DFT results

HSE06 gives Fe₃CoPtNi₃ (space group Fmmm) a density of states within about 0.4 eV of the Fermi level of 0.245 states/eV per atom, a spin polarisation near the Fermi level of -27.47 % and a largest spin moment on one atom of 3.376 μB.

r2SCAN+SOC gives the point defect Sc_In (site 2 of 3) in ordered In₀.₅Ga₀.₅N (space group Pm) (substitution level 1/6) (remark: doubtful: it includes the strain energy of another functional's geometry) a substitution energy of -3.45 eV.

PBEsol+D3(BJ) predicts that the (001) surface of LaAl3O6 (space group C2/c) (10.9 Å film) has an ionization potential of 5.87 eV.

r2SCAN+rVV10 gives an YHfSb(100) slab (space group P4/nmm) (d_slab = 8.5 Å) a work function of 3.79 eV.

TASK predicts that the point defect V_S⁰ (site 2 of 3) in ordered Mg₀.₂Cd₀.₈S (space group I-4m2) (supercell size: 30 atoms) has a computed widest gap near the Fermi level of 2.692 eV and a computed gap between filled and empty levels of 2.692 eV.

r2SCAN gives Ti₄ZnN₂ (space group Cmcm) a lattice constant a of 3.080 Å, a lattice constant b of 10.35 Å and a lattice constant c of 10.77 Å.

TPSS predicts that InAl₃Ga₂PAs₅ (space group Cm) has an electron effective mass of 0.09 m_e.

HSE06+D3(BJ) gives the point defect Br_F (site 6 of 6) in ZnAs₂F₁₂ (space group P-1) (substitution level 1/36) a computed widest gap near the Fermi level of 3.347 eV and a computed gap between filled and empty levels of 3.347 eV.